Compound, Symmetry, Case, Functional, Remark, Result, observed
NiP2O6, P-31m, "(11-20) surface, 6.7 Å film", DFT (r2SCAN), not the ground state; doubtful: it includes the strain energy of another functional's geometry, γ_surf 1.48 J m-2, -
ordered Be5Zn0.5Cd0.5O6, P1, -, MACE-MPA-0 (machine-learned potential), -, volume per atom 8.2 Å³/atom, -
MgSn4GeO6, Pmm2, "F on the O site (next to 2 Mg), 1 in 12", DFT (r2SCAN), doubtful: it includes the strain energy of another functional's geometry, energy of substitution -0.69 eV, -
TiTaAl4, Amm2, "(010)-oriented surface, 3.9 Å film", DFT (LDA), -, γ_surf 2.07 J m-2, -
rock-salt RbF, Fm-3m, -, GW (G0W0@PBE), -, computed Eg 9.03 eV, "band gap 10.3 eV (rock salt, mostly low-temperature values)"
Si3H, -, "neutral Si vacancy (site 3 of 3) in a sheet, 32-atom cell, H-rich", DFT (r2SCAN), doubtful: it includes the strain energy of another functional's geometry, ΔEf 3.36 eV, -
2H-tungsten disulfide, P6_3/mmc, "Br on the S site, 1 in 16", rev-vdW-DF2, -, a 3.169 angstrom; lattice parameter c 12.52 angstrom; average nearest-neighbor distance at the 3-coordinate dopant site 2.655 angstrom; volumetric strain based on volume per atom 1.007 %, -
VC (vanadium carbide), -, "(001) surface slab, about 8 Å thick", DFT-PBEsol, -, a 2.920 angstrom; average nearest-neighbor distance 1.980 angstrom; thickness d from the bottommost to the topmost atom 6.254 angstrom, -
Fe6Co4NiPt, C2/m, -, DFT (r2SCAN), -, computed Eg 0.00 eV, -
B20 AuBe, -, "(001)-oriented surface, 4.7 Å film", RPBE, doubtful: it includes the strain energy of another functional's geometry, γ_surf 0.88 J m-2, -
YCuZn2, Fm-3m, -, MACE-MPA-0 (machine-learned potential), -, ΔEf -0.23 eV per atom, -
Hf2N2S, P6_3/mmc, "O on the N site, 1 in 12", DFT-PBE, -, a 3.596 angstrom; lattice parameter c 12.77 angstrom; average nearest-neighbor distance at the 4-coordinate dopant site 2.175 angstrom; volumetric strain based on volume per atom 0.058 %, -
NaSb2, Fd-3m, "neutral Na-on-Sb antisite, 48-atom cell, Sb-rich", PET-OMAD-S (machine-learned potential), doubtful: the cell's symmetry or starting geometry may have kept it from a lower structure, ΔEf 0.03 eV, -
Hf3CN2, Immm, "(010)-oriented surface, 4.6 Å film", revPBE, -, electron work function 2.65 eV, -
tetragonal zirconium trialuminide, -, "(100)-oriented surface, 10.0 Å film", BLYP, doubtful: it includes the strain energy of another functional's geometry, γ_surf 1.20 J m-2, -
WMoO2S2, P-6m2, -, vdW-DF-C09, -, density of states within about 0.4 eV of the Fermi energy 0.146 states/eV per atom, -
TiAg, P4/nmm, "(110)-oriented surface, 4.0 Å film", WC, doubtful: it includes the strain energy of another functional's geometry, γ_surf 1.89 J m-2, -
Ta2HfC3, I4/mmm, -, DFT (LDA), doubtful, density of states within about 0.4 eV of the Fermi energy 0.292 states/eV per atom, -
Nb3V, Pmma, "(100) surface, 8.0 Å film", DFT-PBE, -, electron work function 3.73 eV, -
MoCrAl, I4mm, "(110)-oriented surface, 11.0 Å film", DFT-PBE, doubtful, computed Eg 0.00 eV, -
FePtNi, P3m1, -, WC, -, density of states within about 0.4 eV of the Fermi energy 0.965 states/eV per atom; near-EF spin polarization -48.26 %; maximum atom-resolved spin moment 2.784 μB, -
orthorhombic indium monosulfide, Pnnm, "(001)-oriented surface, 5.9 Å film", DFT-PBE, -, electron affinity χ 4.50 eV, -
In3GaSe3S, P3m1, "Hg substituting for Ga, 1 in 4", PBE+D3(BJ), -, a 3.960 angstrom; lattice parameter c 16.31 angstrom; average nearest-neighbor distance at the 4-coordinate dopant site 2.709 angstrom; volumetric strain based on volume per atom 0.411 %, -
Al2CS, P3m1, -, DFT-PBEsol, -, elastic-constant Debye temperature TD 628.0 K, -